Simulation summary

When a substitutional iron impurity at the indium site in cubic indium oxide (charge 0, spin 5/2, on the In site with 6 O at a mean 2.19 Å, about C2 symmetry, nucleus: In with 6 O at 2.12 to 2.24 Å, 3.35 Å from the atom with the most spin, mean of 2 alike) is calculated with PBEsol on HSE06 geometries (remark: the sign means little, as η is near 1), the ¹¹⁵In nuclear quadrupole coupling constant is -100 MHz.

When the oxygen self-interstitial in InGaZnO4 (IGZO) (P2/m) (Ga and Zn ordered in rows, charge -1, spin 1/2, about Cs symmetry, nucleus: In with 6 O at 2.12 to 2.24 Å, 5.96 Å from the atom with the most spin, mean of 2 alike) is calculated with HSE06 hybrid DFT (remark: this charge is never the stable one; the state is in doubt), the ¹¹⁵In nuclear quadrupole coupling constant is 184 MHz, the η_Q is 0.33 and the Voronoi spin population of the atom is 0.000 electrons.